Simulation summary

1. CoFeB [Ima2]: PBEsol average DOS within approximately ±0.2 eV of the Fermi level 0.739 states/eV per atom, spin polarization P close to the Fermi level -25.63 %, maximum atom-resolved spin moment 1.899 μ_B
2. SrO (strontium oxide) [P4/nmm]: rev-vdW-DF2 (remark: doubtful: the cell is unstable against strain in DFT) Young's modulus E in the Hill approximation 78.27 GPa, ν (Hill average) 0.198 [lab value: SrO (Fm-3m): Poisson's ratio 0.21; SrO (cubic, Fm-3m): Young's modulus 143 GPa (293 K, polycrystal average from single-crystal data)]
3. Cr [Im-3m]: r2SCAN average DOS within approximately ±0.2 eV of the Fermi level 0.614 states/eV per atom, Fermi-surface average of vF 5.709 10⁵ m/s, Hill-averaged shear modulus GH 132.8 GPa, Young's modulus E in the Hill approximation 344.9 GPa, single-crystal elastic constant C11 555.6 GPa, single-crystal elastic constant C12 149.6 GPa [lab value: shear modulus 115 GPa (bcc, polycrystal), Young's modulus 279 GPa (293 K), C11 346 GPa (single crystal), C12 70.2 GPa (bcc, 300 K)]
4. Co3PtTe4 (cobalt platinum telluride) [P2/m]: r2SCAN+rVV10 average DOS within approximately ±0.2 eV of the Fermi level 0.649 states/eV per atom, spin polarization P close to the Fermi level -23.32 %, maximum atom-resolved spin moment 1.573 μ_B
5. ZrSSe, sheet, on the lattice of SnSSe: r2SCAN ionization potential (IP) 6.30 eV
6. Co4B3 [C2/c], -0.5% uniaxial strain along [001]: PET-OMat-S (machine-learned potential) E_strained − E_unstrained 0.169 meV/atom, longitudinal stress in uniaxial tension (+) or compression (−) -1.357 GPa
7. ordered Ge0.25Si0.75C [Cm]: PBEsol average DOS within approximately ±0.2 eV of the Fermi level 0.161 states/eV per atom
8. NbCrN2 (niobium chromium nitride) [P4/mmm], uniaxially strained by +3% along [100]: LDA net magnetization 0.58 μB/atom
9. CSi7 [Cm]: GFN1-xTB (tight binding) average volume per atom 19.0 Å3/atom
10. WTiCN [R3m]: SevenNet-l3i5 (machine-learned potential) E_f -0.67 eV per atom
11. YSc2In2N5 (yttrium scandium indium nitride) [Imm2], (001) in-plane biaxial strain of +2%, no out-of-plane cell relaxation: LDA minimum optical phonon frequency ω_min at the Γ point (imaginary modes negative) 87.66 cm^-1
12. YScAl2N4 (yttrium scandium aluminum nitride) [Pmm2], ε_biax = -2.25% in the (100) plane: PBEsol harmonic mean of the directional hole effective masses 0.460 m0
13. GeWO5 [Pmn21], constrained to the SnWO5 lattice: PBE (remark: doubtful) average DOS within approximately ±0.4 eV of the Fermi level 0.153 states/eV per atom
14. PbSrHf2O6 [Pmm2], on the lattice of BaSrHf2O6: PBE computed bandgap energy 3.25 eV
15. Ga2AlAs3 (gallium aluminum arsenide) [Imm2], ε_biax = +1% in the (001) plane: GFN1-xTB (tight binding) minimum optical phonon frequency ω_min at the Γ point (imaginary modes negative) 62.10 cm^-1
16. TaMnB2 (tantalum manganese boride) [Amm2], constrained to the VMnB2 lattice: PBEsol net magnetization 0.28 μB/atom
17. Ti3AlC2 (titanium aluminum carbide) [P63/mmc]: PET-OMat-S (machine-learned potential) E_f -0.81 eV per atom
18. CHfSiO6 [P1], ε_biax = +3% in the (100) plane: SCAN (remark: doubtful) CBM effective mass 2.23 m0
19. TaGeSi [I4mm]: r2SCAN E_f -0.24 eV per atom
20. MgTiTa2O8 (magnesium titanium tantalum oxide) [P2]: PBEsol (remark: without LO-TO splitting) highest Γ-point phonon frequency 838 cm^-1
21. V2CN [P4/mmm]: LDA average volume per atom 8.4 Å3/atom
22. Ru5Si3 (ruthenium silicide) [Pbam], ε_biax = +1.6% in the (001) plane: PET-OMat-S (machine-learned potential) E_strained − E_unstrained 6.432 meV/atom, ⟨σ∥⟩ (tension positive) 4.699 GPa
23. Fe6Al2C (iron aluminum carbide) [P4/mmm]: PBEsol unit-cell parameter a 3.758 Å, c 6.864 Å, mass density 6.869 g/cm³, average nearest-neighbor distance ⟨dNN⟩ 2.152 Å
24. LiLaRu2O6 (lithium lanthanum ruthenium oxide) [P4/mmm]: PBE average DOS within approximately ±0.2 eV of the Fermi level 0.679 states/eV per atom, spin polarization P close to the Fermi level 14.94 %, maximum atom-resolved spin moment 0.341 μ_B
25. AlGaBSb3 [Cm]: LDA E_f 0.28 eV per atom
26. PtPdSi2 (platinum palladium silicide) [Pmc21]: AM05 average DOS within approximately ±0.2 eV of the Fermi level 0.241 states/eV per atom
27. MgCu2CoO4 [Pm]: PBEsol computed bandgap energy 0.00 eV
28. 4H-ZnS [P63mc], ε_biax = +0.8% in the (0001) plane: Stillinger-Weber (force field) E_strained − E_unstrained 0.736 meV/atom, ⟨σ∥⟩ (tension positive) 0.739 GPa
29. Na2LiInP2 (sodium lithium indium phosphide) [P-4m2]: PBE single-crystal elastic constant C33 74.46 GPa, single-crystal elastic constant C44 18.92 GPa, ν (Hill average) 0.248, longitudinal sound velocity vl (polycrystalline) 4.743 km s⁻¹, polycrystalline shear wave velocity 2.745 km s⁻¹, elastic Debye temperature θD 329.0 K
30. NbMo2CrN4 (niobium molybdenum chromium nitride) [P2/m], ε_biax = +1.5% in the (100) plane: LDA average DOS within approximately ±0.2 eV of the Fermi level 0.554 states/eV per atom, maximum atom-resolved spin moment 0.000 μ_B
31. AgTaO3 [Pm-3m], +3% biaxial strain in the (001) plane: PBEsol computed lowest direct bandgap 1.952 eV
32. InSbSTe2 [R3m]: PBE+D3 computed bandgap energy 0.00 eV